Calculations on orthorhombic CsIOF4 (Pnma) with r2SCAN meta-GGA yield an electron band mass of 3.10 m0.
Calculations on tetragonal RhNb4Ta4 (I4/mmm) with r2SCAN meta-GGA yield a volume-normalized absorption cross section of a small nanosphere in water (400–700 nm) of 13 μm²/μm³ and a volume-normalized absorption cross section of a small nanosphere in water (700–1350 nm) of 3.4 μm²/μm³.